Computed values

When Be4Se3O (P-43m) (-1% uniaxial strain along [110]) is calculated with r²SCAN, the volume per atom is 14.0 Å^3/atom.

We ran r²SCAN+SOC on Ba3Sr (I4/mmm) and found that its volume per atom is 64.6 Å^3/atom.

When Tc2As3P5 (P1) (on the lattice of Mn2As3P5) is calculated with vdW-DF-cx, the theoretical energy gap is 0.21 eV.

We ran r²SCAN+SOC on Al6N2P3As (P3m1) and found that its volume per atom is 17.2 Å^3/atom.

We ran r²SCAN+rVV10 on SiCl3 (R-3) (remark: doubtful: it includes the strain energy of another functional's geometry) and found that its E_f is -1.36 eV/atom.

We ran r²SCAN on InTaO4 (C2/m) (+1.5% uniaxial strain along [010]) and found that its distance from Ta to its farthest first-shell neighbor is 2.256 Å and its mean lateral strain ε_lat is -0.461 %.

When BeZn3Se2Te2 (Pmm2) is calculated with PBEsol, the bulk modulus is 60 GPa.

We ran LC-ωPBE on Zn2BePbS4 (P3m1) and found that its theoretical energy gap is 5.61 eV.

When Sc2BAlN4 (P3m1) is calculated with PBEsol (remark: without LO-TO splitting), the highest phonon wavenumber at q = 0 (without LO–TO splitting) is 1099 cm-1.

When RbC (P-62m) is calculated with r²SCAN+D4, the ε(0) is 7.8.

We ran LDA on Tl2PdClBr3 (Amm2) and found that its E_f is -0.83 eV/atom.

When La3Bi2Se (Immm) is calculated with HSE06, the E_f is -1.59 eV/atom.

We ran HSE06+D3(BJ) on PtTi2S4Se2 (C2/m) and found that its volume per atom is 18.9 Å^3/atom.

We ran r²SCAN-L on HfVWSi6 (Fmm2) (remark: doubtful: it includes the strain energy of another functional's geometry) and found that its E_f is -0.18 eV/atom.

We ran PBEsol on W2Rh3Zn (P4/mmm) and found that its electron-phonon resistivity at 300 K is 10.3 μΩ cm.

We ran PBEsol on Ag4Zn2Ge (Cmmm) (remark: without LO-TO splitting) and found that its highest phonon wavenumber at q = 0 (without LO–TO splitting) is 208 cm-1.